ScF3 (space group R-3c), holes | r2SCAN + SOC (remark: The holes are so heavy that they may hop rather than move in bands, which the calculation assumes) | maximum S²σ/τ at 300 K 32 ×10¹⁰ W/(m K² s) | maximum S²σ/τ at 600 K 43 ×10¹⁰ W/(m K² s) | maximum S²σ/τ at 900 K 47 ×10¹⁰ W/(m K² s)
InAsTe$_3$ (space group P2$_1$/m), n-type carriers | HSE06 + SOC | (PF/τ)_max (300 K, abs(S) ≥ 100 μV/K) 2.5 ×10¹⁰ W/(m K² s) | (PF/τ)_max (600 K, abs(S) ≥ 100 μV/K) 16 ×10¹⁰ W/(m K² s) | (PF/τ)_max (900 K, abs(S) ≥ 100 μV/K) 46 ×10¹⁰ W/(m K² s)
Bi$_3$ScS$_6$ (space group P2$_1$/m), n-type carriers | HSE06 + SOC | maximum S²σ/τ at 300 K 4.3 ×10¹⁰ W/(m K² s) | maximum S²σ/τ at 600 K 9.3 ×10¹⁰ W/(m K² s) | maximum S²σ/τ at 900 K 12 ×10¹⁰ W/(m K² s)
ordered BaSe$_{0.8}$S$_{0.2}$ (space group Immm), n-type carriers | HSE06 + SOC | maximum S²σ/τ at 300 K 9.5 ×10¹⁰ W/(m K² s) | maximum S²σ/τ at 600 K 28 ×10¹⁰ W/(m K² s) | maximum S²σ/τ at 900 K 51 ×10¹⁰ W/(m K² s)